With rev-vdW-DF2, we obtain for an ordered monolayer of the carboxylic acid C5H10O2 (R-COOH → RCOO* + ½ H2, R = butyl) on (111) face of bare aluminum (4.15 molecules per nm², 2 per cell) a number of gauche defects in the tails of 0 per cell, a ⟨N_bonds⟩ (molecule–surface) of 2 per molecule and an avg. bond length, adsorbate O to substrate Al of 1.93 Å.
With DD-r²SCAN, we obtain for the Sr_Zr–Ge_Zr pair in monoclinic zirconia in P2_1/c, monoclinic (in its lowest form at each charge) (remark: the pair may not be bound; its two charges lie on unlike sites or axes; not checked against measurements) a (2−/4−) defect level above the top of the valence band of 4.84 eV, a rate of change with pressure of ET − EV for the (-2/-4) level of 50 meV/GPa and a pressure coefficient of the energy separation from the (-2/-4) level up to the CBM of -48 meV/GPa.
With PBEsol with spin-orbit coupling, we obtain for a monolayer of NbOI2-structured TaOBrI with its Br above and its I below (relaxed from a polar start) (remark: not checked against measurements; it has no polar well) a valence band maximum relative to the vacuum above (at 0.09 of the way from X to S) of -5.418 eV and an Y-valley conduction band edge Ec relative to the vacuum level on the upper side of -4.595 eV.
With r²SCAN+rVV10, we obtain for Cl-saturated Ge(111) (one Cl bonded to each top Ge atom) after 6.4 Cl per nm² has been adsorbed (1.25 nm² cell) (remark: a rebuilt layer, which a real surface needn't reach; this method missed its lab check on level shifts) a modification-induced vacuum level shift, measured against the potential deep inside the slab of -0.05 eV.
Calculations on an In atom (bonded to 5 O and 1 H; to 5 O without the defect; 2.00 Å from the defect) at an O vacancy with one H 4.1 Å away (charge +1; as H on metal; the missing O was bonded to 4 In; the metals nearest to the vacant site are In at 2.2 Å, In at 2.3 Å, In at 2.5 Å, In at 2.7 Å and Zn at 2.9 Å) in amorphous In-Zn-O with In:Zn = 5:1 with LAK on r²SCAN geometries (remark: such values missed their lab check, which had only other elements; a learned potential made the glass) yield a ¹¹⁵In C_Q of -61 MHz.
Calculations on the reaction Rh(cod)(Cp)* → Rh(Cp)* + cod* on Rh(211) precovered with 7.9 O per nm² (1.78 nm² cell, cod: 1,5-cyclooctadiene) with harmonic transition-state theory on RPBE//rev-vdW-DF2 (remark: DFT didn't follow the whole path; may be too fast, as any rise to the separated fragments isn't counted) yield a log10 of the reactive sticking probability at 300 °C, assuming no blocking by the layer of -29.4.
With RPBE ΔSCF on r²SCAN+rVV10 geometries, we obtain for a Si atom (bonded to 3 H and N, and to Ti of the surface) of intact adsorbed SiH3(NiPr2) on bare C54-TiSi2(001) (coverage 0.64 per nm²) (remark: not checked against measurements; the thin slab distorts; the surface is metastable, as it has a lower form; a bond of the surface opens) a ΔBE(Si 2p3/2) vs. Si bonded to 3 H and N in SiH3(NiPr2)(g) (adsorbate-free surface work function added) of -2.41 eV.
Calculations on the reaction CHCCHCC* → CCCHCC* + H* on Al/Co-terminated CoAl(110) precovered with 14.3 Al per nm² (0.91 nm² cell) with optB88-vdW//rev-vdW-DF2 (remark: not checked against measurements; the surface itself rearranges) yield a ΔE of reaction with adsorbates at infinite separation of 0.08 eV.
Calculations on AlSb (F-43m) at a substitutional Ge doping level of 2.7×10²⁰ cm⁻³ (Sb-site dopant fraction x = 1.56%) (periodic array of neutral dopants, at the undoped r2SCAN+rVV10 lattice, no spin-orbit coupling) with TASK on r²SCAN geometries (remark: not checked against measurements) yield a free-hole-to-acceptor ratio p/NA of 1.
Calculations on the Ta_Hf–Ca_Hf pair in m-hafnium oxide (charge -2, spin 1/2, about C1 symmetry, nucleus: O with 1 Hf at 1.98 Å, 1 Ta at 1.99 Å and 1 Ca at 2.33 Å, 1.99 Å from the atom with the most spin) with r²SCAN on HSE06 geometries yield a site spin magnetisation (Voronoi-cell integration) of 0.039 electrons.
Calculations on a free-standing 0.81 nm thick (112) film of Pt2Si in I4/mmm (4 atomic layers) with DFT-r2SCAN yield a density of states at the Fermi level of 0.342 states/(eV atom).
With HSE06 ΔSCF, we obtain for an As atom (bonded to 1 H at 1.52 Å, 1 Ga at 2.45 Å and 2 In at 2.60 to 2.61 Å; bonded to the added H; 9.4 Å into the In0.5Ga0.5As from the other interface) at As on Ga's site with added H (charge +1; 8.8 Å into the In0.5Ga0.5As from the interface) in a stack of Al2O3-covered, arsenic-terminated In0.5Ga0.5As(001) (remark: atoms' shifts narrowly missed their lab check; one small model of the interface; the alloy is an ordered stand-in) an As 3d binding energy shift referenced to the average in the interior of defect-free In0.5Ga0.5As of 0.07 eV.